Calculated properties

Q: What does a learned potential, on a structure that the potential relaxed and DFT didn't give for orthorhombic AlVBO4 (Pnma)?
A: The MLIP-relaxed volume (no DFT relaxation) is 8.47 Å³/atom, the E_f (MLIP energy and geometry, not DFT-relaxed) is -2.839 eV/atom and the energy relative to competing phases from a machine-learning potential, on a geometry optimized with the potential but not with DFT is 43 meV atom⁻¹.

Q: What does a learned potential, on a structure that the potential relaxed and DFT didn't give for Cs3SbS3 (R3c)?
A: The MLIP-relaxed volume (no DFT relaxation) is 37.41 Å³/atom, the E_f (MLIP energy and geometry, not DFT-relaxed) is -1.152 eV/atom and the energy relative to competing phases from a machine-learning potential, on a geometry optimized with the potential but not with DFT is 17 meV atom⁻¹.